Computed values

Within r2SCAN, tetragonal InZn2Ti in P4/mmm is found to have a real part of the dielectric constant at a wavelength of 633 nm of 4.3 and an ε_2 at 633 nm of 21.
rhombohedral NdLaN2 in R-3m was studied in r2SCAN, where its effective mass of electrons in the (001) plane equals 0.18 mₑ and its electron mass parallel to the c-axis equals 0.19 mₑ.
monoclinic CuAgBr2 in Cm was studied in r2SCAN+rVV10 shifted to the HSE06 gap, where its RI (long-wavelength limit) equals 2.07, its electronic dielectric constant equals 4.27, its n at 589 nm equals 2.15, its long-wavelength birefringence equals 0.066, its Δn(589 nm) equals 0.078 and its direct absorption onset at α = 1 μm⁻¹ equals 2.66 eV.
LaCrO4 in I41/amd was studied in r2SCAN+U, where its electron DOS effective mass equals 8.8 mₑ, its conduction-band effective DOS at room temperature equals 6.5e+20 cm⁻³, its energy separation to the next conduction band of the same spin equals 0.80 eV, its hole effective mass equals 4.5 mₑ, its m_dh* equals 3.9 mₑ and its N_V (300 K) equals 2e+20 cm⁻³.
Within r2SCAN, tetragonal U2NaCsO7 in P4/mmm is found to have an electron effective mass of 24.00 mₑ.
hexagonal WScB4 in P6/mmm was studied in r2SCAN, where its absorption cross section per particle volume (C_abs/V) for a small sphere immersed in water, 400 to 700 nm equals 15 μm²/μm³ and its absorption cross section per particle volume (C_abs/V) for a small sphere immersed in water, 700 to 1350 nm equals 5.4 μm²/μm³.
Within r2SCAN+rVV10, Cs3Ac2NpS6 in C2/m is found to have an energy offset ΔE to the next same-spin valence band of 0.00 eV.
monoclinic KCoFeP2O8 in P2_1/c was studied in r2SCAN+U, where its zz component of the K electric-field-gradient tensor in its principal axis system equals -0.88 ×10²¹ V/m², its EFG asymmetry parameter η at the K site equals 0.76, its K NQCC (absolute value) equals 1.28 MHz, its highest zero-field quadrupole resonance frequency of the K nuclei equals 0.698 MHz, its zz component of the Co electric-field-gradient tensor in its principal axis system equals 9.39 ×10²¹ V/m² and its EFG asymmetry parameter η at the Co site equals 0.31.